DFT results

We ran DFT (LDA) on SnSi₅ (P2/m) and found that its elastic Debye temperature is 457.1 K.
When LaCa (R-3m) is calculated with hybrid DFT (HSE06), the density of states within about 0.2 eV of the Fermi level is 1.491 states/eV per atom and the mean Fermi velocity is 2.905 10⁵ m/s.
We ran DFT (r2SCAN) on BaB₂HfO₆ (R3̄) (under uniaxial strain of +2% in the [112̄0] direction) (remark: without LO-TO splitting) and found that its highest zone-center phonon frequency is 1259 cm-1.
When TiNb₂SiC₄ (P3m1) is calculated with LAK (remark: doubtful: it includes the strain energy of another functional's geometry), the formation energy is -0.09 eV/atom.
We ran PET-OMat-S (machine-learned potential) on GaPtRhHf (I4̄m2) and found that its bulk modulus is 181 GPa.
We ran hybrid DFT (HSE06) on Sn₄Pd₃ (C2/m) and found that its volume is 20.4 Å³/atom.
When Cs4Mg2SnSi (Amm2) is calculated with hybrid DFT (HSE06), the calculated smallest direct gap is 0.654 eV.
We ran hybrid DFT (HSE06) on Ti2InN (R3m) (on the lattice of Hf2InN) and found that its density of states within about 0.2 eV of the Fermi level is 0.477 states/eV per atom and its mean Fermi velocity is 3.507 10⁵ m/s.
When BeSnPAs (I212121) is calculated with DFT (LDA), the calculated band gap is 0.54 eV.
We ran MS0 on ordered Sn₀.₂₅Si₀.₇₅ (P3̄m1) (under uniaxial strain of +3% in the [0001] direction) and found that its calculated band gap is 0.34 eV.
When Ga5N2As3 (Imm2) is calculated with mBEEF, the formation energy is -0.27 eV/atom.
We ran hybrid DFT (HSE06) on ordered Na₀.₅Cs₀.₅LaTe₂ (P2/m) (using the NaLa₂TlTe₄ cell parameters) (remark: without LO-TO splitting) and found that its highest zone-center phonon frequency is 160 cm-1.
We ran HSE12 on Sc₃MgO (Pm3̄m) and found that its calculated band gap is 0.00 eV.
We ran hybrid DFT (HSE06) on Ag₂SiTe₃ (C2/c) and found that its calculated smallest direct gap is 0.604 eV.
When WAs₂ (C2/m) (ε_biax = -1.2% in the (010) plane) is calculated with DFT (LDA), the density of states within about 0.2 eV of the Fermi level is 0.397 states/eV per atom.
We ran DFT (r2SCAN) on Mo₃TaTi₂ (Cmmm) (+2% strain along the [100] axis, no transverse cell relaxation) and found that its density of states within about 0.2 eV of the Fermi level is 1.476 states/eV per atom, its energy relative to the unstrained cell is 4.902 meV/atom and its uniaxial stress, positive in tension is 4.834 GPa.